formula  symmetry  functional  optical reflectivity R at 450 nm [%]  optical reflectivity R at 550 nm [%]  optical reflectivity R at 633 nm [%]  optical reflectivity R at 650 nm [%]
Ba2PdAu3Sn4  P-4m2  r2SCAN meta-GGA  46  52  55  56